{"compound": "MoCo3", "space_group": "P-6m2", "method": "DFT-PBEsol", "D_calc [g cm⁻³]": 9.674, "average nearest-neighbor distance ⟨dNN⟩ [angstrom]": 2.464, "a-axis lattice constant [angstrom]": 2.583, "lattice parameter c [angstrom]": 8.104, "average Mo-site bond length (12 nearest neighbors) [angstrom]": 2.596}
{"compound": "TaRhPtZn", "space_group": "#119", "method": "SCAN", "density of states N(E) averaged over approximately EF ± 0.2 eV [states/eV per atom]": 0.242, "mean Fermi velocity ⟨vF⟩ [10⁵ m/s]": 3.665}
{"compound": "rhombohedral Lu₆MoO₁₂", "space_group": "#148", "method": "DFT-HSE06", "E_form [eV/atom]": -3.3}
{"compound": "NaHF₂", "space_group": "#166", "method": "SevenNet-0 (machine-learned potential)", "polycrystalline shear modulus in the Voigt-Reuss-Hill approximation [GPa]": 10.81, "Young's modulus E in the Hill approximation [GPa]": 29.28, "elastic constant C11 [GPa]": 43.54, "elastic constant C12 [GPa]": 18.12, "elastic constant C13 [GPa]": 27.14, "elastic constant C33 [GPa]": 94.42}
{"compound": "CuGa₄MnSe₈", "space_group": "#160", "system": "+3% biaxial strain parallel to (0001)", "method": "DFT-PBEsol", "strain perpendicular to the (0001) plane [%]": -1.997}
{"compound": "Sc₂BiSbS₆", "space_group": "#8", "method": "r2SCAN+rVV10+SOC", "electron effective mass [m_e]": 0.88}
{"compound": "MgHgZnCdS4", "space_group": "Cm", "method": "DFT-r2SCAN", "E_form [eV/atom]": -0.9}
{"compound": "D019 Mn₃Ga", "space_group": "#194", "method": "DFT-HSE06", "net magnetization [μ_B/atom]": 3.2, "experiment": "saturation moment per atom 0.015 μB (Ni3Sn type (D0_19), 0 K, from saturation magnetization)"}